{"compound": "PbSe", "space_group": "P63/mmc", "method": "LDA", "remark": "doubtful: it includes the strain energy of another functional's geometry", "energy relative to the rocksalt structure [meV/atom]": 145.0}
{"compound": "Al5As2P3", "space_group": "I-4m2, no. 119", "method": "PET-OMAD-S (machine-learned potential)", "volume [Å³/atom]": 21}
{"compound": "barium scandium tantalum oxide Ba2ScTaO6", "space_group": "Amm2, no. 38", "system": "+1% uniaxial strain parallel to [010]", "method": "PBE", "longest distance from O to its first shell of neighbours [Å]": 2.232, "mean transverse strain [%]": -0.187}
{"compound": "Ta4MoS10", "system": "sheet", "method": "r2SCAN+SOC", "density of states within about 0.2 eV of the Fermi level [states/eV per atom]": 0.441}
{"compound": "cobalt silver silicide CoAgSi2", "space_group": "Pmc21, no. 26", "system": "-1% biaxial strain parallel to (100)", "method": "MACE-MPA-0 (machine-learned potential)", "remark": "doubtful: it relaxed to a cell whose proportions differ from the given one's by over 8%", "energy relative to the unstrained cell [meV/atom]": 0.825, "mean in-plane stress, positive in tension [GPa]": -0.964}
{"compound": "intermetallic Cu7Al", "space_group": "R-3m, no. 166", "system": "-2.4% biaxial strain parallel to (11-20)", "method": "GFN1-xTB (tight binding)", "energy relative to the unstrained cell [meV/atom]": 2.413, "mean in-plane stress, positive in tension [GPa]": -1.135}
{"compound": "intermetallic CaGa2", "space_group": "R-3m, no. 166", "method": "PBE+D3(BJ)", "density of states at the Fermi level [states/eV per atom]": 0.589}
{"compound": "K2ReF4Cl2", "space_group": "P4/mmm", "system": "at 3 GPa", "method": "PBE", "magnetic moment [μB/atom]": 0.3}
{"compound": "cadmium zinc sulfide CdZn2S3", "space_group": "I-4m2, no. 119", "system": "under biaxial strain of +2% in the (001) plane, other dimensions fixed", "method": "Stillinger-Weber (force field)", "energy relative to the unstrained cell [meV/atom]": 9.320, "mean in-plane stress, positive in tension [GPa]": 3.360}
{"compound": "indium sulfide InS", "space_group": "C2/m, no. 12", "system": "+0.5% biaxial strain parallel to (001)", "method": "r2SCAN+rVV10", "electron effective mass [m_e]": 0.30, "expt.": "unstrained InS (orthorhombic, Pnnm): electron mass = 0.4 m_e"}
{"compound": "intermetallic RhCo6Ni5", "space_group": "P3m1, no. 156", "system": "-0.8% uniaxial strain parallel to [0001]", "method": "MACE-MPA-0 (machine-learned potential)", "volume [Å³/atom]": 11}
{"compound": "α-quartz SiO2", "space_group": "P3221", "system": "+1.2% biaxial strain in the (0001) plane", "method": "Tersoff (force field)", "energy relative to the unstrained cell [meV/atom]": 1.290, "mean in-plane stress, positive in tension [GPa]": 1.260}
{"compound": "CdS2Se2Zn3", "space_group": "R3m, no. 160", "system": "-1.2% biaxial strain parallel to (11-20)", "method": "PBEsol", "remark": "doubtful", "static dielectric constant": 10}
{"compound": "Sr2ZrTiO6", "space_group": "I4/m", "system": "at 3 GPa", "method": "rigid-ion Morse (force field)", "volume [Å³/atom]": 13}
{"compound": "indium aluminum arsenide In6AlAs7", "space_group": "Cm, no. 8", "method": "r²SCAN", "formation energy [eV/atom]": -0.4}
{"compound": "cadmium mercury telluride Cd2HgTe3", "space_group": "I-4m2, no. 119", "method": "r²SCAN", "shear modulus (Hill average) [GPa]": 14.03, "Young's modulus (Hill average) [GPa]": 37.71, "elastic constant C11 [GPa]": 63.27, "elastic constant C12 [GPa]": 22.86, "elastic constant C13 [GPa]": 34.67}